Calculated properties

Formula & Space group & System & Theory & Remark & Result \\
\hline
Ag$_{5}$Al intermetallic & #123 & point defect Al$_\text{Ag}^{0}$ (site 3 of 3), 24-atom cell, Ag-rich & SG4 & - & formation energy -0.14 eV \\
(010) SnCsF$_{2}$Br surface & #8 & 10.7 Å film & HSE & doubtful: it includes the strain energy of another functional's geometry & surface energy 0.07 J/m2 \\
B5PAs2Sb2 & Imm2 & (010) surface, 3.5 Å film & r²SCAN & - & mean distance to the nearest neighbour 1.998 Å; distance between the film's outermost nuclei 3.832 Å; shortest distance between two atoms 1.837 Å \\
RhNiCu$_{2}$ intermetallic & #119 & point defect Ir$_\text{Rh}$, 1 in 8 & r²SCAN & - & lattice constant a 3.666 Å; lattice constant c 7.116 Å; mean distance from the doped site to its 12 nearest neighbours 2.564 Å; change in volume per atom 0.147 % \\